First-principles data

With PBEsol on r2SCAN geometries, we obtain for the recoil ejection of Cl from the surface of Cl-passivated 2×1 Si(100) surface with each dimer atom capped by a single Cl (kick 50° from the outward normal at a random open azimuth to the Cl atom, which has 1 Cl-Si bond to the surface and is outermost, 1.18 nm² cell at 0 K) (remark: the same calculation in r2SCAN missed its lab check on differences between elements' cohesive energies) an unrelaxed binding energy of Cl (cost of removal as a neutral atom, all atoms fixed) of 4.33 eV. Calculations on the recoil ejection of GeCl from the surface of Si0.5Ge0.5(100)-(2×1), with one Cl on each dimer atom (kick 25° from the outward normal at a random open azimuth to the group GeCl as a whole, which has 2 Ge-Ge and 1 Ge-Si bonds to the surface and whose Ge lies 2.05 Å below the highest atom, 1.22 nm² cell at 0 K) with r2SCAN meta-GGA (remark: not checked against measurements) yield an energy to remove a neutral GeCl fragment to infinity without any relaxation of 5.07 eV. With r2SCAN+rVV10 on r2SCAN geometries, we obtain for the recoil ejection of Cl from the surface of initially bare monoclinic HfO2(-111), then modified (added HCl: 3.1 per nm²) (Cl knocked outward at 0° to the surface normal, no atom higher, 1 Cl-Hf bond to the substrate, 1.31 nm² supercell at 0 K) (remark: not checked against measurements) an unrelaxed binding energy of Cl (cost of removal as a neutral atom, all atoms fixed) of 5.74 eV. With HSE06 on r2SCAN geometries, we obtain for the recoil ejection of AlF from the surface of fluorinated α-Al2O3(0001), with 15.3 bridging F per nm² (kick along the outward normal to the group AlF as a whole with ligands that it shared with its neighbours, which has 3 Al-O, 2 Al-F and 1 F-Al bonds to the surface and whose Al lies 0.84 Å below the highest atom, 1.37 nm² cell at 0 K) (remark: not checked against measurements) an energy to remove a neutral AlF fragment to infinity without any relaxation of 13.98 eV. With HSE06 on r2SCAN geometries, we obtain for the recoil ejection of HCl from the surface of α-cristobalite SiO2(101) with 4.9 single silanols per nm², then modified (added HCl: 3.7 per nm²) (kick along the outward normal to the group HCl as a whole, which has no covalent bonds to the surface and whose Cl is outermost, 1.63 nm² cell at 0 K) (remark: not checked against measurements) an energy to remove a neutral HCl fragment to infinity without any relaxation of 0.69 eV.